DFT results

According to HSE06+D3(BJ), a sheet of Mo₃Ta₂S₁₀ [No. 8] (1 ML) has a calculated E_gap of 0.0 eV.
According to PBEsol, W substituting for V in a sheet of PdV2Te6 (1 in 6) has an a of 3.259 Å, a b-axis length of 19.85 Å, a vertical distance between the top and bottom atoms of 4.163 Å and a relative variation of the area per atom of 0.865 %.
At the HSE06 level, a (112̄0)-oriented HgCd₃S₂Te₂ surface [No. 156] (10.9 Å thick) shows a calculated minimum direct band gap of 1.739 eV.
According to PBEsol, Ta_{Sn} (5-fold site) in SnZrS₂Se₂ [No. 8] (site fraction 1/4) has a DOS near EF (about ±0.4 eV) of 0.198 states/eV per atom.
According to HSE06, neutral Va_{Ge} in SnGeSe₄ [No. 112] (periodic cell with 24 atoms) has an average outward displacement of the defect's nearest neighbors of -0.508 Å and a maximum host-atom displacement of 0.827 Å.
According to HSE12, the (010) surface of SnSiGe2 [Imm2] (13.6 Å film, hydrogen-capped) has a calculated minimum direct band gap of 0.746 eV.
According to HSE12s, a (112̄0)-oriented BiZrHfSb surface [No. 164] (8.2 Å thick) (remark: doubtful: it includes the strain energy of another functional's geometry) has a γ_surf of 1.1 J m-2.
According to HSE06, a (101̄0)-oriented Sn₂Al₃CoLa₃ surface [No. 189] (6.4 Å thick) (remark: doubtful) has a DOS near EF (about ±0.2 eV) of 0.500 states/eV per atom.
At the r2SCAN+rVV10 level, a (110)-oriented AlRhRuTi surface [No. 216] (4.3 Å thick) shows a DOS near EF (about ±0.2 eV) of 0.641 states/eV per atom.
At the PBEsol level, neutral Bᵢ in GaTi₃N₂ [No. 194] (48-atom supercell, referenced to the pure elements) shows a formation energy of 1.4 eV.
At the PBEsol level, Sn substituting for Bi in Hf3Zr3ZnBi2 [P31m] (1 in 12) shows an energy of substitution of -0.4 eV.
According to EV93, a (110)-oriented ZnCa₂O₃ surface [No. 36] (11.2 Å thick) (remark: doubtful: the cells may differ in a second way, such as a distortion that only some of them made, so their differences needn't come from the stated change) has an ionization energy of 3.2 eV.
According to DD-r2SCANH, neutral Srᵢ in NbLaSr₂N₄ [No. 31] (periodic cell with 32 atoms) has a calculated largest eigenvalue gap in the neighborhood of the Fermi level of 1.816 eV, a calculated E_LUMO − E_HOMO of 0.663 eV, a net spin magnetization integrated over the cell of 2 μB and a largest on-site spin moment of 0.045 μB.
According to r2SCAN, neutral Va_{Sc} in HfSc₂Ca₃As₆ [No. 12] (periodic cell with 36 atoms) has a DOS near EF (about ±0.4 eV) of 0.154 states/eV per atom.
At the MS0 level, neutral As_{Se} in La₄As₃Se [No. 13] (periodic cell with 32 atoms) shows a DOS near EF (about ±0.4 eV) of 0.240 states/eV per atom.
According to HSE06, a neutral H interstitial in Ag2Te2Se [P-1] (30-atom cell) has a calculated E_LUMO − E_HOMO of 0.000 eV.